First-principles data

crystal, space group, theory, states at Fermi level with spin-orbit coupling [per eV per atom]
MnRhSbO6, C2/c, r2SCAN+U, 0.33